Computed values

| formula | symmetry | system | functional | remark | valence band maximum below the vacuum level [eV] |
|---|---|---|---|---|---|
| B1 LiH | - | (001) surface plane, 4.0 Å thick layer | PBE0@PBE | - | 5.1 |
| Al2O3 | - | (0001) slab, thickness: approx. 9 Å | AM05 | - | 6.7 |
| LaGaO3 | - | (100) film, about 8 Å thick | PBEsol+D3(BJ) | - | 6.1 |
| SnSiO4 | Pmn2_1, #31 | (100) surface plane, 6.0 Å thick layer | PBE+D3(BJ) | doubtful: the cells may differ in a second way, such as a distortion that only some of them made, so their differences needn't come from the stated change | 7.5 |
| beta-Ge3N4 | P63/m | (0001) surface, 4.6 Å film | HSE06@PBE | - | 6.9 |
| Pb3STe2 | I4/mmm, #139 | (100) surface plane, 4.5 Å thick layer | DFT-PBE | - | 4.7 |
| Pb4C3Ge | P3m1, #156 | (11-20) surface plane, 3.9 Å thick layer | DFT-PBE | - | 4.7 |
| InZnScO4 | R3m, #160 | (11-20) surface plane, 5.1 Å thick layer | DFT-PBE | - | 5.1 |